DFT results

Ti2Co3Ir (space group R-3m); DFT-PBEsol; volume 12.6 Å3/atom
InNbTaC (space group P$\bar{3}$m1); MGGAC; computed band gap 0.00 eV